reaction Ru(CH2CHCHCH2)(PhEt)* → Ru(CH2CHCHCH2)* + PhEt* on Ru(10-11), PhEt: ethylbenzene by r2SCAN+rVV10//rev-vdW-DF2 (remark: the same calculation in rev-vdW-DF2 missed its lab check; the barrier may be too low, as DFT didn't follow the whole path; the barrier may be far too high, as the path may not begin at the reactant's lowest pose) -> activation energy from the adsorbed reactant 0.49 eV, apparent activation energy relative to the gas-phase reactant -5.20 eV
splitting of adsorbed O₂ into 2 adsorbed oxygen atoms on the iridium (111) surface carrying 2.9 PF₃ species per square nanometer, 1.03 nm² cell by optB88-vdW//rev-vdW-DF2 (remark: the same calculation in rev-vdW-DF2 missed its lab check on clean surfaces' barriers) -> activation energy from the adsorbed reactant 0.11 eV, reverse activation barrier from the separately adsorbed products 2.35 eV, ΔETS relative to the clean surface (gas-phase reference for both) 0.03 eV
elementary step CH₃N* + * → CH₂N* + H* on Mo(110) by rev-vdW-DF2 (remark: this method missed its lab check) -> activation energy from the adsorbed reactant 0.48 eV
formation of MoNBr* and HBr* from Mo(HBr)NBr* on the Mo/N-terminated (001) facet of β-phase Mo₂N by rev-vdW-DF2 (remark: this method missed its lab check) -> activation energy from the adsorbed reactant 0.23 eV
Al(Me-amd)Cl₂* → AlCl₂* + Me-amd* on Al/Co-terminated CoAl(110), Me-amd: N,N'-dimethylacetamidinate by optB88-vdW//rev-vdW-DF2 (remark: the same calculation in rev-vdW-DF2 missed its lab check; the top lies below the separated reactants or products) -> activation energy from the adsorbed reactant 0.11 eV, apparent activation energy relative to the gas-phase reactant -1.90 eV
CH₃NH₂* → CH₃* + NH₂* on Al-terminated RuAl(100) by RPBE//rev-vdW-DF2 (remark: the program warned about an electronic state) -> activation energy from the adsorbed reactant 1.81 eV
elementary step CCHCCHCHCHCO* + * → CCHCHCHCCHC* + O* on Rh(111) by r2SCAN+rVV10//rev-vdW-DF2 (remark: the same calculation in rev-vdW-DF2 missed its lab check; the slab's lower magnetic state isn't used) -> activation energy from the adsorbed reactant 1.66 eV
the reaction SiCl2N(CH3)2* → N(CH3)2* + SiCl2* on Si-terminated tetragonal MoSi2(112) by r2SCAN+rVV10//rev-vdW-DF2 (remark: the same calculation in rev-vdW-DF2 missed its lab check) -> activation energy from the adsorbed reactant 0.48 eV